formula  system  functional  remark  result
amorphous InGaZnO4 (cooled at 270 K/ps)  O atom (bonded to 1 In, 1 Ga and 1 Zn; 3.70 Å from the defect) at interstitial H (charge -1; as a hydroxyl; nearest metals Zn at 2.4 Å, Zn at 2.5 Å, In at 2.7 Å, In at 2.8 Å and Ga at 3.2 Å)  HSE06 on r2SCAN geometries  such values missed their lab check; a learned potential made the glass; metals trap two of the electrons, and in HSE06 such forms are almost never as stable as charge +1  quadrupole coupling C_Q of ¹⁷O 4.74 MHz
amorphous InGaZnO_x (In/Ga/Zn molar ratio 1/1/2)  O atom (bonded to 1 In, 1 Ga and 2 Zn; to 1 Ga and 3 Zn without the defect; 3.85 Å from the defect) at an O vacancy (charge +2; the missing O was bonded to 1 In, 1 Ga and 2 Zn; nearest metals Zn at 1.7 Å, In at 2.3 Å, Ga at 2.5 Å, Zn at 3.1 Å and Zn at 3.3 Å)  LAK on r2SCAN geometries  such values missed their lab check; a learned potential made the glass; includes a lasting rearrangement of the glass  quadrupole coupling C_Q of ¹⁷O -2.76 MHz
a-In-Zn-O (cation ratio In:Zn = 1:3)  O atom (bonded to 4 Zn at 1.99 to 2.13 Å), melt-quench model no. 1, without defects  LAK on r2SCAN geometries  such values missed their lab check; a learned potential made the glass; the sign means little, as η is near 1  quadrupole coupling C_Q of ¹⁷O -2.57 MHz
amorphous InGaZnO_x (In/Ga/Zn molar ratio 1/1/4)  O atom (bonded to 1 Ga and 2 Zn; 3.98 Å from the defect) at an O vacancy holding one H (charge -1; as H on metal; the missing O was bonded to 1 In and 3 Zn; nearest metals Zn at 1.6 Å, Zn at 1.8 Å, In at 2.0 Å, Zn at 2.1 Å and Zn at 3.5 Å)  HSE06 on r2SCAN geometries  such values missed their lab check; a learned potential made the glass; it may ionize in a larger cell; metals trap two of the electrons, and in HSE06 such forms are almost never as stable as charge +1  quadrupole coupling C_Q of ¹⁷O 5.54 MHz
amorphous In-Ga-Zn oxide (In:Ga:Zn = 1:3:2)  O atom (bonded to 1 In, 2 Ga and 1 Zn at 1.87 to 2.46 Å), defect-free, quenched sample 7  HSE06 on r2SCAN geometries  such values missed their lab check; a learned potential made the glass  quadrupole coupling C_Q of ¹⁷O -2.37 MHz
amorphous InGaZnO_x (In/Ga/Zn molar ratio 3/1/2)  O atom (bonded to 1 Ga and 3 Zn at 1.97 to 2.04 Å), melt-quench model no. 2, without defects  HSE06 on r2SCAN geometries  such values missed their lab check; a learned potential made the glass  quadrupole coupling C_Q of ¹⁷O -2.21 MHz
amorphous InGaZnO_x (In/Ga/Zn molar ratio 2/1/1)  O atom (bonded to 1 In, 1 Ga and 2 Zn; to 1 In, 1 Ga and 1 Zn without the defect; 3.39 Å from the defect) at interstitial H (charge -1; as a hydroxyl; nearest metals Ga at 2.3 Å, Zn at 2.5 Å, In at 2.7 Å, In at 2.8 Å and Zn at 2.8 Å)  LAK on r2SCAN geometries  such values missed their lab check; a learned potential made the glass; it may ionize in a larger cell; metals trap two of the electrons, and in HSE06 such forms are almost never as stable as charge +1; includes a lasting rearrangement of the glass  quadrupole coupling C_Q of ¹⁷O 3.05 MHz
a-In-Zn-O (cation ratio In:Zn = 2:1)  O atom (bonded to 2 In and 2 Zn; to 3 In and 2 Zn without the defect; 3.36 Å from the defect) at an O vacancy (charge +2; the missing O was bonded to 3 In; nearest metals In at 2.1 Å, In at 2.6 Å, In at 3.4 Å, In at 3.5 Å and In at 3.5 Å)  LAK on r2SCAN geometries  such values missed their lab check; a learned potential made the glass  quadrupole coupling C_Q of ¹⁷O -2.39 MHz
amorphous InGaZnO_x (In/Ga/Zn molar ratio 4/2/3)  O atom (bonded to 1 In, 2 Ga and 1 Zn at 1.96 to 2.40 Å), melt-quench model no. 5, without defects  DFT-r2SCAN  such values missed their lab check; a learned potential made the glass  quadrupole coupling C_Q of ¹⁷O -2.16 MHz; field-gradient asymmetry η 0.71
a-In-Zn-O (cation ratio In:Zn = 5:1)  O atom (bonded to 4 In; 3.44 Å from the defect) at interstitial H (charge -1; as H on metal; nearest metals In at 2.0 Å, In at 2.0 Å, In at 2.7 Å, In at 3.1 Å and In at 3.2 Å)  HSE06 on r2SCAN geometries  such values missed their lab check; a learned potential made the glass; usually not the lowest form at this charge; includes a lasting rearrangement of the glass  quadrupole coupling C_Q of ¹⁷O -2.59 MHz
a-In-Ga-O (cation ratio In:Ga = 3:1)  O atom (bonded to 3 In and 1 Ga; 3.29 Å from the defect) at interstitial H (charge -1; as a hydroxyl; nearest metals In at 2.6 Å, In at 2.8 Å, In at 2.8 Å, In at 2.9 Å and Ga at 3.0 Å)  LAK on r2SCAN geometries  such values missed their lab check; a learned potential made the glass; the structure isn't a minimum in HSE06; it may ionize in a larger cell; metals trap two of the electrons, and in HSE06 such forms are almost never as stable as charge +1; includes a lasting rearrangement of the glass  quadrupole coupling C_Q of ¹⁷O -2.39 MHz
a-In-Ga-O (cation ratio In:Ga = 1:2)  O atom (bonded to 1 In and 2 Ga; 2.76 Å from the defect) at an O vacancy holding one H (charge +1; as H on metal; the missing O was bonded to 1 In and 3 Ga; nearest metals Ga at 2.1 Å, Ga at 2.1 Å, In at 2.2 Å, Ga at 2.4 Å and Ga at 3.2 Å)  LAK on r2SCAN geometries  such values missed their lab check; a learned potential made the glass  quadrupole coupling C_Q of ¹⁷O 4.86 MHz
amorphous InGaZnO_x (In/Ga/Zn molar ratio 1/3/6)  O atom (bonded to 1 Ga and 2 Zn at 1.86 to 1.96 Å), melt-quench model no. 4, without defects  LAK on r2SCAN geometries  such values missed their lab check; a learned potential made the glass  quadrupole coupling C_Q of ¹⁷O 3.88 MHz